α-quartz germania (P3_121), cadmium dopant on a germanium site, Δμ_i = 0 for all elements, relative to the elemental phases; HSE06 (remark: not checked against measurements); E_f(q = -2, E_F = E_VBM) 12.73 eV
the reaction SiH3CH3* → SiH2CH3* + H* on Co/Si-terminated CoSi(100) precovered with 2.6 acac per nm², 1.56 nm² cell, acac: acetylacetonate; harmonic transition-state theory on rev-vdW-DF2 (remark: this method missed its lab check on clean surfaces' barriers); lg(k_fwd/s⁻¹) at 200 °C 9.3; lg(k_fwd/s⁻¹) at 300 °C 9.6; lg(k_fwd/s⁻¹) at 400 °C 9.8
H-decorated N_Si near the (001) Si–Si4O5N2 interface, distance from interface 1 into the Si: 2.1 Å; HSE06 (remark: one site in one model; one charge is only metastable; the defect moves or rebonds away from this site; its rebonding leaves an atom further out short of a bond; its depth differs with its charge; this method missed its lab check); Fermi energy relative to the Si VBM at which charge states -1 and -2 are equally stable 1.52 eV
clean β-Si3N4(10-10) surface, surface N atom (bonded to 3 Si; 2.0 Å below the adsorbate-free surface's top heavy atom; one of 3 alike) beside intact adsorbed EtOH, surface coverage 0.76 nm⁻²; HSE06 ΔSCF on r²SCAN+rVV10 geometries (remark: its lab check passed, but had no case like this; a bond of the surface opens); N 1s binding energy (referenced to the vacuum level of the adsorbate-free surface, calibrated to one measured line) 403.32 eV; ΔE_B(N 1s) relative to the substrate line -0.26 eV